DFT results

[rev-vdW-DF2] Ti(N(CH3)2)2Cl2* + AlCl3* → Ti(N(CH3)2)2Cl* + AlCl4* on the Al-terminated γ-TiAl(110) surface (remark: further bonds break past the saddle): length of the breaking Ti-Cl bond in the transition state = 3.12 Å, d(Cl–Al) at the transition state for the incipient bond = 2.57 Å, magnitude of the TS imaginary frequency with the slab atoms held fixed = 83 cm^-1, total net Bader charge of the adsorbed species in the TS geometry = -3.15 e, E_ZPE(TS) − E_ZPE(IS) = -0.02 eV
[rev-vdW-DF2] reaction Ti(N(CH3)2)2(HCl)NCl* → Ti(N(CH3)2)2NCl* + HCl* on N/Ti-terminated TiN(100) (remark: the barrier may be far too high, as the path may not begin at the reactant's lowest pose; a reactant or product has no intact minimum): length of the breaking Ti-Cl bond in the transition state = 3.76 Å, magnitude of the TS imaginary frequency with the slab atoms held fixed = 38 cm^-1, total net Bader charge of the adsorbed species in the TS geometry = -1.10 e, E_ZPE(TS) − E_ZPE(IS) = -0.02 eV